{"compound": "MoSi2", "space_group": "I4/mmm", "system": "Sn on Mo's site", "method": "optB86b-vdW on r2SCAN geometries", "remark": "not checked against measurements; may not be converged with the cell's size", "heat of solution of tin (references: bulk Sn and bulk Mo) [eV]": 5.87}
{"compound": "densified amorphous SiO2 network", "system": "one He atom, at one cell's lowest site, centred 2.86 Å from the nearest atom of the undisturbed glass, closest contact He to O 2.87 Å", "method": "PBE0-D3(BJ) on r2SCAN+rVV10 geometries", "remark": "not checked against measurements; the glass is a bond-switching model", "insertion energy (from the gas phase, negative when bound) [eV]": -0.03}
{"compound": "hexagonal TaN", "space_group": "#187", "system": "H trapped at a vacancy of N, H next to 6 Ta and 2 N, including the vacancy's formation, H taken from H2 gas, removed N referred to the pure element", "method": "PBEsol on rescaled r2SCAN geometries", "remark": "not checked against measurements", "heat of solution without zero-point correction [eV]": 5.26, "solution energy with zero-point vibrational energy (ZPVE) evaluated at the r2SCAN level [eV]": 5.23}
{"compound": "MoN", "space_group": "Pnma", "system": "interstitial Ti", "method": "PBEsol on r2SCAN geometries", "remark": "not checked against measurements; the perfect host can distort, which makes this less sure", "solution energy of Ti relative to bulk Ti [eV]": 5.58}
{"compound": "Al3Sc", "space_group": "Pm-3m", "system": "Ga on Sc's site, rich limits set by the pure elements or spontaneous vacancies, ignoring other compounds", "method": "optB86b-vdW on r2SCAN geometries", "remark": "not checked against measurements", "solution energy of Ga under Al-rich conditions, relative to bulk Ga [eV]": 0.81, "solution energy of Ga under Sc-rich conditions, relative to bulk Ga [eV]": 2.73}
{"compound": "TiAlN2", "space_group": "I41/amd", "system": "Si on Ti's site, an ordered alloy", "method": "r²SCAN", "remark": "not checked against measurements", "heat of solution of silicon (references: bulk Si and bulk Ti) [eV]": 3.42}
{"compound": "MoC", "space_group": "P-6m2", "system": "Al on C's site, rich limits set by the pure elements or spontaneous vacancies, ignoring other compounds", "method": "PBEsol on r2SCAN geometries", "remark": "not checked against measurements", "solution energy of Al under Mo-rich conditions, relative to bulk Al [eV]": 4.99, "solution energy of Al under C-rich conditions, relative to bulk Al [eV]": 5.44}
{"compound": "trigonal Ta2N", "space_group": "#162", "system": "O trapped at a vacancy of Ta, O next to 5 Ta and 2 N, including the vacancy's formation, O taken from O2 gas, removed Ta referred to the pure element", "method": "r²SCAN", "remark": "not checked against measurements", "heat of solution without zero-point correction [eV]": -0.85, "solution energy E_sol including zero-point energy [eV]": -0.82}
{"compound": "orthorhombic TiSi2", "space_group": "#70", "system": "manganese-for-titanium substitution (MnTi), rich limits set by the pure elements or spontaneous vacancies, ignoring other compounds", "method": "PBEsol on r2SCAN geometries", "remark": "not checked against measurements", "solution energy of Mn under Ti-rich conditions, relative to bulk Mn [eV]": 1.03, "solution energy of Mn under Si-rich conditions, relative to bulk Mn [eV]": -0.98}
{"compound": "cubic RuAl", "space_group": "#221", "system": "copper-for-aluminum substitution (CuAl), rich limits set by the pure elements or spontaneous vacancies, ignoring other compounds", "method": "RPBE on r2SCAN geometries", "remark": "not checked against measurements", "solution energy of Cu under Ru-rich conditions, relative to bulk Cu [eV]": 0.95, "solution energy of Cu under Al-rich conditions, relative to bulk Cu [eV]": 2.22}
{"compound": "additional ruthenium atom in the amorphous TiO2 matrix", "system": "charge 0, mean over cells' lowest sites", "method": "r²SCAN", "remark": "not checked against measurements; a learned potential made the glass", "solution energy referenced to bulk Ru [eV]": 2.09, "solution energy relative to a free ruthenium atom [eV]": -4.18}
{"compound": "Mo3Si", "space_group": "Pm-3n", "system": "interstitial F, most stable site, F next to 1 Si and 3 Mo, F taken from HF with release of H2", "method": "r²SCAN", "remark": "not checked against measurements", "heat of solution without zero-point correction [eV]": 4.79, "solution energy E_sol including zero-point energy [eV]": 4.75}
{"compound": "an extra Zn atom in porous organosilicate glass (SiCOH) with two methyl groups to three Si", "system": "charge +1, Fermi level at mid-gap, mean over cells' lowest sites", "method": "PBEsol on r2SCAN geometries", "remark": "not checked against measurements; the glass is a bond-switching model", "solution energy referenced to bulk Zn [eV]": 2.63, "solution energy relative to a free zinc atom [eV]": 1.05}
{"compound": "cubic NiAl", "space_group": "#221", "system": "platinum-for-nickel substitution (PtNi), rich limits set by the pure elements or spontaneous vacancies, ignoring other compounds", "method": "RPBE on r2SCAN geometries", "remark": "not checked against measurements", "solution energy of Pt under Ni-rich conditions, relative to bulk Pt [eV]": -0.53, "solution energy of Pt under Al-rich conditions, relative to bulk Pt [eV]": -1.57}
{"compound": "additional rhodium atom in the amorphous HfSiO4 matrix", "system": "charge -1, Fermi level at mid-gap, mean over cells' lowest sites", "method": "r²SCAN", "remark": "not checked against measurements; a learned potential made the glass", "solution energy referenced to bulk Rh [eV]": 3.10, "solution energy relative to a free rhodium atom [eV]": -2.31}
{"compound": "hexagonal Ru", "space_group": "#194", "system": "silicon substitutional (SiRu)", "method": "PBEsol on r2SCAN geometries", "remark": "not checked against measurements", "solution energy of Si relative to bulk Si [eV]": -0.65}
{"compound": "interstitial Mg impurity in carbon-doped silicon oxide (SiCOH) with 2 CH3 per 3 Si", "system": "charge +2, Fermi level at mid-gap, mean over cells' lowest sites", "method": "r2SCAN+rVV10 on r2SCAN geometries", "remark": "not checked against measurements; the glass is a bond-switching model", "solution energy referenced to bulk Mg [eV]": 0.23, "solution energy relative to a free magnesium atom [eV]": -1.58}
{"compound": "extra Zn atom in amorphous sp²-bonded BN", "system": "charge +2, Fermi level at mid-gap, mean over cells' lowest sites", "method": "DD-PBE0 on r2SCAN geometries", "remark": "not checked against measurements; the glass is a bond-switching model; the glass settled further in some cells", "solution energy relative to a free zinc atom [eV]": -0.12}
{"compound": "additional lanthanum atom in the amorphous Si2N2O matrix", "system": "charge +3, Fermi level at mid-gap, mean over cells' lowest sites", "method": "PBEsol on r2SCAN geometries", "remark": "not checked against measurements; a learned potential made the glass; the guest binds to a flaw of the glass in some cells", "solution energy referenced to bulk La [eV]": -0.40, "solution energy relative to a free lanthanum atom [eV]": -5.14}
{"compound": "hexagonal ZrB2", "space_group": "#191", "system": "tungsten-for-zirconium substitution (WZr)", "method": "RPBE on r2SCAN geometries", "remark": "not checked against measurements; may not be converged with the cell's size", "heat of solution of tungsten (references: bulk W and bulk Zr) [eV]": 2.64}
{"compound": "tetragonal Mo2N", "space_group": "#141", "system": "ruthenium-for-molybdenum substitution (RuMo)", "method": "optB86b-vdW on r2SCAN geometries", "remark": "not checked against measurements; the host's order may not be its lowest; the perfect host can distort, which makes this less sure; may not be converged with the cell's size", "heat of solution of ruthenium (references: bulk Ru and bulk Mo) [eV]": 0.72}
{"compound": "tetragonal TiTaN2", "space_group": "#141", "system": "lithium at an interstitial site (Li(i)), an ordered alloy", "method": "optB86b-vdW on r2SCAN geometries", "remark": "not checked against measurements", "solution energy of Li relative to bulk Li [eV]": 3.86}
{"compound": "cubic CoSi2", "space_group": "Fm-3m", "system": "Na replacing Co, Δμi ≤ 0 and vacancy E_f ≥ 0 as the only bounds on the rich limits, no limits from other compounds", "method": "RPBE on r2SCAN geometries", "remark": "not checked against measurements", "solution energy of Na under Co-rich conditions, relative to bulk Na [eV]": 4.84, "solution energy of Na under Si-rich conditions, relative to bulk Na [eV]": 3.60}
{"compound": "CuAl2", "space_group": "I4/mcm", "system": "In on Cu's site", "method": "optB86b-vdW on r2SCAN geometries", "remark": "not checked against measurements", "heat of solution of indium (references: bulk In and bulk Cu) [eV]": 1.83}